rVV10 gives C3H9ClGe (space group P21/m) (at 4 GPa) an electron effective mass of 1.12 m₀.